Simulation summary

Compound & Space group & Case & Theory & Cd magnetic moment [Bohr magnetons] & V$_{rel}$ [Å³] & Minimum Cd-B distance [angstrom] & Minimum Cd-Zr distance [angstrom] \\
\hline
ZrB2 & P6/mmm & added Cd atom, having taken the site of one B, which it pushed off & r2SCAN & 0 & 30.3 & 2.10 & 2.68 \\